With r²SCAN+rVV10, we obtain for the reaction O-H* + O-Hf(C5H5)(NMe2)2* → (O)2Hf(C5H5)(NMe2)* + HNMe2 (later ligand exchange; following O-H* + HfCp(NMe2)3 → O-Hf(C5H5)(NMe2)2* + HNMe2; the grafted Hf is bonded to two O of the surface) on hydroxylated monoclinic HfO2(-111), with 2.3 terminal OH and 2.3 bridging OH per nm² (1.31 nm² cell) a transition-state Bader charge of the reacting O atom of -1.32 e, a transition-state Bader charge of the reacting H atom of 0.57 e and a transition-state Bader charge of the reacting N atom of -1.23 e.
Calculations on an Os(Si) center in 4H-SiC (in its lowest form at each charge) with HSE (remark: not checked against measurements) yield a (0/-1) charge transition level above the VBM at -1.5% hydrostatic volume change of 2.788 eV, a (0/-1) charge transition level above the VBM at +1.5% hydrostatic volume change of 2.759 eV, a CTL (0/-1) referenced to the valence band edge, -2% in-plane biaxial strain on (001) of 2.647 eV, a CTL (0/-1) referenced to the valence band edge, +2% in-plane biaxial strain on (001) of 2.708 eV, a (0/-1) charge transition level above the VBM at -1% strain under uniaxial stress along [100], most favorable defect orientation of 2.698 eV and a (0/-1) charge transition level above the VBM at +1% strain under uniaxial stress along [100], most favorable defect orientation of 2.743 eV.
Calculations on the CH3NH* fragmentation step giving CH3* + NH* on a NiSi(111) slab with an Ni/Si mixed termination with r²SCAN+rVV10//rev-vdW-DF2 (remark: not checked against measurements) yield a reaction energy with each species adsorbed separately of -1.08 eV.
Calculations on the gas-phase reaction TiCp(OiPr)3 → TiCp(OiPr)2 + OiPr with ωB97M-V//PBE0-D3(BJ) (remark: not checked against measurements) yield a ΔH_diss(298 K) of the bond of 342.9 kJ mol⁻¹, a G(products) − G(reactants) at 298 K and 1 bar of 285 kJ mol⁻¹, a G(products) − G(reactants) at 500 K and 1 bar of 244 kJ mol⁻¹ and a G(products) − G(reactants) at 700 K and 1 bar of 203 kJ mol⁻¹.
With ωB97X-D3(BJ), we obtain for gaseous GaClBr2⁺ (doublet, cation of: dibromochlorogallium) a Ga–Cl separation of 2.045 angstrom, a r(Ga-Br) (center to ligand) of 2.298 angstrom, an angle subtended at Ga by two Br atoms of 80 deg and a θ(Br–Ga–Cl) of 140 deg.
Calculations on scission of chemisorbed SiCl2CH3 into adsorbed CH3 and adsorbed SiCl2 on CsCl-type RuSi(110) with Ru/Si termination with optB88-vdW//rev-vdW-DF2 (remark: the same calculation in rev-vdW-DF2 missed its lab check) yield an activation energy from the adsorbed reactant of 1.20 eV.
Calculations on one As atom filling a single Co vacancy 1.9 Å beneath the Co/Si-terminated (110) facet of CoSi2 with r²SCAN+rVV10 on rescaled rev-vdW-DF2 geometries (remark: the same calculation in rev-vdW-DF2 missed its lab check on pure metals; metastable, as a structure with a displaced host atom lies lower) yield an incorporation energy of As in place of Co (As supplied by gaseous AsH3 minus 3/2 H2, removed atom added to the ferromagnetic Co crystal) of 1.48 eV and a segregation energy relative to the equivalent site 3.8 Å below the surface (negative if this site is favored) of -0.14 eV.
Calculations on wurtzite AlN with Zn on 8.33% of the cation sites and Hf on 8.33% of the cation sites ((0001) film at -2% biaxial strain, one quasi-random Al40Zn4Hf4N48 cell) with r²SCAN+rVV10 yield a density of 4.471 g/cc, an effective polar phonon frequency perpendicular to the c axis of 662 cm⁻¹ and a c-axis effective polar phonon wavenumber of 561 cm⁻¹.
Calculations on a single C-for-Ta substitution in the uppermost atomic plane of Ta(110) (C relaxes off the site) with RPBE on rescaled rev-vdW-DF2 geometries (remark: the same calculation in rev-vdW-DF2 missed its lab check on pure metals) yield a substitutional defect formation energy (μ_C from gaseous CH4 minus 2 H2, μ_Ta from bulk solid Ta) of 1.64 eV and a segregation energy relative to the equivalent site 4.6 Å below the surface (negative if this site is favored) of -1.54 eV.
With RPBE//rev-vdW-DF2, we obtain for cyclo[C(C(CH3)2)CHCHC(CH3)(O)CHCH]* → cyclo[C(C(CH2)(CH3))CHCHC(CH3)(O)CHCH]* + H* on Ru(10-11) an activation energy from the adsorbed reactant of 0.49 eV.
With r²SCAN+rVV10, we obtain for MgCp2 adsorbed on bare Cu(111) (coverage 1.14 per nm², intact) (remark: this method missed its lab check; partly dissociated, with a bond stretched by over 18%; at best metastable, as a reacted form is lower in r2SCAN+rVV10) an adsorption energy E_ads (negative = exothermic) of -0.98 eV.
With r²SCAN+rVV10, we obtain for the reaction Ti(CF3COO)3* + CF3COOH(g) → Ti(CF3COO)4* + H* (on O) at a top Ti atom (originally bonded to 5 O) on clean rutile TiO2(110) surface (1.15 nm² cell) (remark: not checked against measurements; a state may be metastable; crowded by its periodic images; sensitive to the slab's thickness) a ΔE of ligand uptake of -1.20 eV.
With r²SCAN+rVV10, we obtain for Pca2₁ ZrO2 with Gd on 6.25% and Nb on 6.25% of the cation sites (stress-free, one quasi-random Zr28Gd2Nb2O64 cell) an effective coordination number of gadolinium of 6.8, an average bond length lav of Gd of 2.292 angstrom, an effective coordination number of zirconium of 6.7, an average bond length lav of Zr of 2.146 angstrom, an effective coordination number of niobium of 6.4 and an average bond length lav of Nb of 2.042 angstrom.
With scalar-relativistic MP2, we obtain for a pair of neutral V and Cu atoms in vacuum (lowest electronic state found, relative to the separate atoms) (remark: not checked against measurements; less sure, as one determinant describes the pair poorly) an interatomic potential energy U(r) at r = 1.1 Å of 43.89 eV, an interatomic potential energy U(r) at r = 1.2 Å of 26.54 eV and an interatomic potential energy U(r) at r = 1.3 Å of 16.23 eV.
Calculations on InAu2Zr2 (P4/mbm) (r2SCAN structure) with r²SCAN yield a resistivity–mean free path product for transport along a, constant-λ approximation of 26.7 ×10⁻¹⁶ Ω m², a c-axis ρ₀λ figure of merit in the constant-mean-free-path approximation of 12.0 ×10⁻¹⁶ Ω m² and a constant-mean-free-path ρλ (harmonic mean over the three principal axes) of 19.0 ×10⁻¹⁶ Ω m².
Calculations on an O atom (of a hydroxyl; neighbours Zn at 1.96 Å (which has 4 O), Zn at 2.06 Å (4 O), In at 2.27 Å (6 O); H at 1.007 Å; 1.01 Å from the defect) at interstitial H (charge -1; as a hydroxyl; nearest metals In at 2.3 Å, Zn at 2.4 Å, Zn at 2.6 Å, In at 2.7 Å and Zn at 2.7 Å) in a-InZnO (In:Zn = 1:3) with r²SCAN (remark: not checked against measurements; a learned potential made the glass; it may ionize in a larger cell; metals trap two of the electrons, and in HSE06 such forms are almost never as stable as charge +1; without the cell's charged background, about 0.2 eV higher per unit of positive charge; with the core hole its sign may differ) yield an O 1s XPS binding energy shift (initial-state approximation) referenced to the mean of all O sites in the defect-free film of 1.14 eV and an initial-state contribution to the O 1s binding energy shift, referenced to the same atom with no defect present of 1.68 eV.
With transition-state theory with Eckart tunneling on ωB97M-V//ωB97X-D3(BJ), we obtain for the bimolecular gas-phase addition step CH3OH + MoO2Cl2 → MoO(CH3O)(OH)Cl2 (remark: not checked against measurements; may be far slower at low pressure) a decadic logarithm of the reaction rate constant in cm³ per molecule per second at 100 °C in the high-pressure limit of -23.8, a decadic logarithm of the reaction rate constant in cm³ per molecule per second at 200 °C in the high-pressure limit of -21.9, a decadic logarithm of the reaction rate constant in cm³ per molecule per second at 300 °C in the high-pressure limit of -20.7 and a decadic logarithm of the reaction rate constant in cm³ per molecule per second at 400 °C in the high-pressure limit of -19.7.
With r²SCAN+rVV10, we obtain for one CO molecule in amorphous SiO2 with one OH group to six Si (modelled as Si36O75H6) (at one cell's bottleneck, centred 2.33 Å from the nearest atom of the undisturbed glass, closest contact C to O 2.58 Å, at the transition state) (remark: the glass is a bond-switching model; what the saddle joins is unconfirmed) a q_Bader(molecule) of -0.02 e, a molecular bond length of 1.139 angstrom, a maximum atomic displacement of the glass of 0.50 angstrom and a glass strain energy of 0.19 eV.
Calculations on a pair of neutral K and Au atoms in vacuum (lowest electronic state found, head-on collision, by centre-of-mass energy) with scalar-relativistic Hartree-Fock (remark: not checked against measurements) yield a closest-approach distance at 1 eV of 2.210 angstrom, a closest-approach distance at 3 eV of 2.010 angstrom, a closest-approach distance at 10 eV of 1.704 angstrom, a closest-approach distance at 30 eV of 1.412 angstrom, a closest-approach distance at 100 eV of 1.109 angstrom and a closest-approach distance at 300 eV of 0.862 angstrom.
Calculations on SiF overlayer on Rh(111) (1.01 nm² cell) with optB88-vdW//rev-vdW-DF2 (remark: the surface itself rearranges) yield an average formation energy ΔE_form per adsorbed species at 11.9 adsorbates/nm², with gaseous HF, SiH4 and H2 as references of -2.53 eV.
Calculations on monoclinic HfO2, space group P21/c, doped with chromium (18.8% of cation sites) and containing 4.69% compensating oxygen vacancies (stress-free, one quasi-random Hf26Cr6O61 cell) with DFT-LDA (remark: not checked against measurements) yield a pseudocubic lattice parameter, shortest axis of 5.021 angstrom, a pseudocubic lattice parameter bpc, with apc ≤ bpc ≤ cpc of 5.077 angstrom and a long-axis lattice parameter of the pseudocubic cell of 5.189 angstrom.
Calculations on the deprotonation of aqueous H3P2O7⁻ to give H2P2O7²⁻ and H⁺ (ligand, in any protonation state: pyrophosphate) with ωB97M-V/SMD//B3LYP-D4 with 12 explicit outer waters plus a DLPNO-CCSD(T) correction found without them (remark: the method's mean absolute error on like measurements is 1.0 log units; a species often fell apart among outer waters) yield a pK_a at 25 °C of 2.7.
With ωB97M-V//ωB97X-D3(BJ), we obtain for gaseous CoHCp a ground-state spin multiplicity (2S+1) of 4.
Calculations on Al self-interstitial diffusion along the Σ5(310)[001] symmetric tilt grain boundary of CsCl-type RuAl with GGA-PBEsol (remark: not checked against measurements; may depend on the cell's width; the defect's lowest form includes an antisite, and might come apart; a path might leave an antisite behind) yield a lowest-direction migration energy relative to bulk of 1.69 eV and a migration barrier in the easiest direction minus the bulk's, plus the segregation energy of -2.83 eV.